{"formula": "titanium orthosilicate", "sg": "C2, no. 5", "xc": "DFT-PBEsol", "remark": "doubtful: it includes the strain energy of another functional's geometry", "formation enthalpy [eV atom⁻¹]": -2.82}
{"formula": "scandium aluminum nitride (ScAl5N6)", "sg": "P3m1, no. 156", "xc": "DFT (LDA)", "remark": "doubtful: it includes the strain energy of another functional's geometry", "formation enthalpy [eV atom⁻¹]": -1.69}
{"formula": "niobium zirconium carbide (Nb2ZrC3)", "sg": "P-3m1, no. 164", "xc": "PET-MAD-S 1.6 (machine-learned potential)", "formation enthalpy [eV atom⁻¹]": -0.83}
{"formula": "GePbCSn", "sg": "P3m1, no. 156", "xc": "DFT (LDA)", "remark": "doubtful: it includes the strain energy of another functional's geometry", "formation enthalpy [eV atom⁻¹]": 0.78}
{"formula": "ScNbSi2", "sg": "Amm2", "xc": "DFT-PBEsol", "formation enthalpy [eV atom⁻¹]": -0.46}
{"formula": "potassium lanthanum ruthenium oxide (KLaRu2O6)", "sg": "Imm2, no. 44", "xc": "optB88-vdW", "remark": "doubtful: it includes the strain energy of another functional's geometry", "formation enthalpy [eV atom⁻¹]": -2.04}
{"formula": "ZnTiWO6", "sg": "Cm", "xc": "DFT-PBE", "remark": "doubtful: it includes the strain energy of another functional's geometry", "formation enthalpy [eV atom⁻¹]": -2.26}
{"formula": "Na6CS", "sg": "P-6m2, no. 187", "xc": "DFT (LDA)", "remark": "doubtful: it includes the strain energy of another functional's geometry", "formation enthalpy [eV atom⁻¹]": 0.18}